Calculated properties

* In-Ga-Zn oxide (amorphous, 2:1:1 metal atomic ratio), O atom (bonded to 3 Ga; 2.57 Å from the defect) at an O vacancy (charge +2; the missing O was bonded to 1 In, 2 Ga and 1 Zn; nearest metals Ga at 2.1 Å, Ga at 2.3 Å, In at 2.7 Å, Ga at 3.0 Å and Zn at 3.0 Å): HSE06 on r2SCAN geometries (remark: such values missed their lab check; a learned potential made the glass; includes a lasting rearrangement of the glass) quadrupole coupling C_Q of ¹⁷O 5.78 MHz
* In2O3 with an amorphous structure, O atom (bonded to 4 In; 3.42 Å from the defect) at interstitial H (charge +1; as a hydroxyl; nearest metals In at 2.4 Å, In at 2.7 Å, In at 2.8 Å, In at 2.9 Å and In at 3.7 Å): r²SCAN (remark: not checked against measurements; a learned potential made the glass; without the cell's charged background, about 0.2 eV higher per unit of positive charge; with the core hole its sign may differ) initial-state O 1s binding-energy shift (relative to its element's mean in the defect-free film) 0.42 eV, initial-state O 1s binding-energy shift (relative to the same atom without the defect) 0.06 eV
* polar orthorhombic Hf0.5Zr0.5O2(001) thin film (space group Pca2_1) with silicon-terminated CoSi2(001) top and bottom electrodes shorted together, 8 cation planes thick, ordered alloy, fluorite-type CoSi2 strained to fit the film, abrupt single-domain model, polarization counted from cubic fluorite, with 1/2 O removed and 1/2 N added for each outermost cation at its top interface, at the top electrode: r2SCAN+rVV10 (remark: this method missed its lab check; the electrode is strained by up to 5.1%; includes any change in the interface's bonding) change in the electron barrier on polarization switching (pointing away from the electrode minus toward it) -0.50 eV, effective screening length -0.039 Å
* 4H-SiC (P63mc), Mg on Si's site next to vanadium (V, which isn't a vacancy) on Si's site, 4H polytype, charge +1, spin 1, on the hexagonal site of Si and the quasi-cubic site of Si, about Cs symmetry, nucleus: C with 3 Si at 1.84 to 1.86 Å and 1 Mg at 2.13 Å, with the most spin, mean of 2 alike: r2SCAN on HSE06 geometries net spin on the atom (in its Voronoi cell) 0.414 electrons
* interstitial O near the interface of Al2O3 on Al0.25Ga0.75N(0001), 0.9 Å into the amorphous Al2O3 from interface 1, the Ga face, (0001), of Al0.25Ga0.75N against Al2O3, bonded to 3 Al at charge +1, bonded to 3 Al at charge -2: TASK (remark: one site in one model; shallow levels aren't counted; the defect moves or rebonds away from this site) stable charge with the Fermi level at the VBM of Al0.25Ga0.75N 0.00 e, stable charge with the Fermi level at the CBM of Al0.25Ga0.75N -2 e
* indium gallium oxide (amorphous, 3 In per 1 Ga), O atom (bonded to 2 In and 1 Ga; 3.89 Å from the defect) at an O vacancy (charge +2; the missing O was bonded to 2 In and 2 Ga; nearest metals Ga at 2.3 Å, In at 2.3 Å, Ga at 2.4 Å, In at 2.6 Å and Ga at 3.4 Å): r²SCAN (remark: such values missed their lab check; a learned potential made the glass; includes a lasting rearrangement of the glass) quadrupole coupling C_Q of ¹⁷O 5.08 MHz, field-gradient asymmetry η 0.37
* amorphous-phase Nb2O5, one H2O molecule, at one cell's bottleneck, in a ring of 8 Nb and 8 O atoms, centred 2.13 Å from the nearest atom of the undisturbed glass, closest contact H to O 1.68 Å: r2SCAN+rVV10 (remark: a learned potential made the glass; for the intact gas, which may also react with the glass; the energy may include a settling of the glass; a lower path may be missing) length of the hop over the barrier 2.5 Å, largest net move of an atom of the glass in the hop over the barrier 1.1 Å, barrier of that single hop from its shallower side (at coarser settings) 0.50 eV, barrier of that single hop from its deeper side (at coarser settings) 0.52 eV
* reaction TiCl4* → TiCl3* + Cl* on Al-terminated γ-TiAl(110) precovered with 17.5 Al per nm², supercell area of 1.37 nm²: RPBE//rev-vdW-DF2 (remark: DFT didn't follow the whole path; the reactant is unbound in this method, so this means little) activation barrier from the adsorbed reactant 0.13 eV
* Ta4N5 (No. 87), Mn_N, energetically preferred site among the inequivalent ones: r²SCAN Bader charge of Mn 0.68 e, magnetic moment of Mn 3.36 μB, relaxation volume 2.5 Å³, shortest Mn-N distance 2.21 Å, shortest Mn-Ta distance 2.72 Å
* reaction Ni(iPr-amd)2(g) + AlH(CH3)2(g) → NiAl(s) + HiPr-amd(g) + CH3CHCH2(g) + CH3CCH(g) + CH3CN(g) + HCN(g) + 5/2 H2(g) + CH4(g), HiPr-amd: N,N'-diisopropylacetamidine, iPr-amd: N,N'-diisopropylacetamidinate: ωB97M(2) with measured sublimation enthalpies and rev-vdW-DF2's formation energy of the solid (remark: the same calculation in ωB97M-V missed its lab check) reaction enthalpy at 298 K 2.28 eV
* indium gallium oxide (amorphous, 1 In per 2 Ga), In atom (bonded to 5 O; to 6 O without the defect; 3.31 Å from the defect) at interstitial H (charge -1; as a hydroxyl; nearest metals Ga at 2.3 Å, Ga at 2.4 Å, Ga at 2.6 Å, Ga at 3.0 Å and In at 3.3 Å): r²SCAN (remark: such values missed their lab check, which had only other elements; a learned potential made the glass; metals trap two of the electrons, and in HSE06 such forms are almost never as stable as charge +1) quadrupole coupling C_Q of ¹¹⁵In 332 MHz, field-gradient asymmetry η 0.19
* wurtzite GaN (P63mc), Mn on Ga's site next to Si on Ga's site, charge 0, spin 5/2, about Cs symmetry, nucleus: Ga with 4 N at 1.91 to 1.97 Å, 3.19 Å from the atom with the most spin, mean of 2 alike: PBEsol on HSE06 geometries quadrupole coupling eQVzz/h of ⁶⁹Ga -10.2 MHz, net spin on the atom (in its Voronoi cell) 0.011 electrons
* bare Al(111) slab, Cl atom (in Cl3Ti; bonded to Ti) of the adsorbed product of the step TiCl4 → TiCl3* + Cl*, 0.91 nm⁻² coverage: PBEsol ΔSCF on r2SCAN+rVV10 geometries (remark: its lab check passed, but had no case like this; the product may have lower forms) core-level Cl 2p3/2 binding energy (from the Fermi level, calibrated to one measured line) 198.46 eV
* AlSc (No. 221), Sn diffusion by exchange with a vacancy, substitutional on the Al site, paired with V_Al: RPBE on r2SCAN geometries (remark: not checked against measurements) solute-vacancy binding energy (positive if they attract) 0.16 eV
* the reaction Cu(P(CH3)3)(acac)* → Cu(CH3C(O)CHC(CH2)O)(P(CH3)3)* + H* on Al-terminated θ-CuAl2(001) precovered with 21.9 Cu per nm², 1.83 nm² cell, acac: acetylacetonate: harmonic transition-state theory on RPBE//rev-vdW-DF2 (remark: the surface itself rearranges; counts from the reactant's rearranged layer; the top may be too high, as its layer is in a higher form than the reactant's; the layer is metastable; may be too fast, as any rise to the separated fragments isn't counted) log10 of the reaction probability per collision from the gas (300 °C) -13.4
* Si (No. 227), Lomer edge dislocation with an Ag interstitial, Burgers vector 1/2⟨110⟩, line along ⟨110⟩, glide plane (001), core structure: 5/7 ring, one defect per 15.4 Å of line: HSE06 on r2SCAN geometries (remark: not checked against measurements; the crystal between the cell's cores is strongly sheared) most stable charge state (at the core, Fermi level at mid-gap) 1 e, most stable charge state (in the bulk, Fermi level at mid-gap) 1 e, transition level above the bulk valence band (+1/0, at the core) 0.79 eV
* the aqueous cleavage of the Si-Si bond of Si(OH)3-Si(SiH3)3 (a cluster model of silicon) by HF, 3 further explicit waters, etchant at 1 mol/L, associative path: r2SCAN-D4/SMD//B3LYP-D4 (remark: this method missed its lab check) Gibbs energy barrier at 25 °C (largest rise from the reactants or any minimum reached first) 49.1 kJ/mol, log10 of the Eyring rate per bond in s⁻¹ (25 °C, 1 mol/L of etchant) 4.2
* clean monoclinic HfO2(001) surface, surface Hf atom (bonded to 5 O, and to 2 F of the adsorbate; 0.8 Å below the adsorbate-free surface's top heavy atom) beside intact adsorbed WF6, 0.95 nm⁻² coverage: HSE06 ΔSCF on r2SCAN+rVV10 geometries (remark: its lab check passed, but had no case like this; the surface is metastable, as it has a lower form; its calibration, in a metal, may not carry over; at best metastable, as a reacted form is lower; a bond of the surface opens; less sure for a transition metal in a compound) core-level Hf 4f7/2 binding energy (from the vacuum level of the adsorbate-free surface, calibrated to one measured line) 22.40 eV
* monoclinic As2Se3 (No. 14), Te_Se, Wyckoff position 4e, coordinated by 2 As at 2.45 Å on average: r2SCAN+rVV10 with HSE06 band edges (remark: a further charge may be stable) only stable charge 0.00 e
* (0001) surface of InN, hydrogen-terminated away from the reaction site, reaction B(C2H5)3(g) + NH2* → NH(B(C2H5)2)* + C2H6(g) (exchange with a surface group; the two bonds swap partners) at a surface In atom, H on 3 of every 4 surface atoms, including a neighbouring In, 1.30 nm² slab cell: r2SCAN+rVV10 (remark: the surface rearranged as it relaxed) zero-point correction to the activation barrier (from an intermediate) -0.14 eV, zero-point correction to the transition-state energy (relative to the separated reactants) -0.10 eV, zero-point correction to the adsorption energy before reaction 0.05 eV, zero-point correction to the reaction energy (from the separated reactants to the separated products) -0.03 eV
* reaction Ru(C6H6)(chd)* → Ru(cyclo[CH2CHCHCHCHCH])(C6H6)* + H* on Al-terminated RuAl(100) precovered with 1.2 chd per nm², 1.61 nm² cell, chd: 1,3-cyclohexadiene: RPBE//rev-vdW-DF2 energy of the transition state relative to the gas-phase reactant 1.95 eV, energy of the transition state less that on the clean surface, both relative to the gas 0.61 eV
* wurtzite AlN, Zr_Al–Si_Al, charge 0, spin 1, about C1 symmetry, nucleus: Zr with 5 N at 2.12 to 2.67 Å, part of the defect and with the most spin: HSE06 net spin on the atom (in its Voronoi cell) 1.064 electrons, net s spin on the atom (in its PAW sphere) 0.065 electrons, net p spin on the atom (in its PAW sphere) -0.004 electrons, net d spin on the atom (in its PAW sphere) 0.707 electrons, net f spin on the atom (in its PAW sphere) 0.001 electrons
* bare Mo(110), band of the bend of CH bonded to two C and three Mo (mixed with the bend of CH bonded to two C and two Mo; bend of CH bonded to two C, Mo and Pt; the highest in wavenumber of 4 such; 4 modes per cell) at the reacting site after the step Pt(MeCp)Me3 → Pt(MeCp)Me2* + Me*, 1.1 nm² cell: rev-vdW-DF2 (remark: not checked against measurements; other bonds also changed, which the equation doesn't show; the product may have lower forms) infrared intensity (per cell, field normal to the surface) 0.3 km/mol
* ScAl3 (No. 221), Zr diffusion by exchange with a vacancy, from substitutional Zr on the Al sublattice plus an Al vacancy, the most stable pair having Zr on an Sc site: r²SCAN (remark: not checked against measurements; an upper bound; activation energies built on it missed their lab check) migration barrier (in all three dimensions) 1.68 eV, top of the highest hop in which the guest moves (above the lowest guest-vacancy pair) 0.88 eV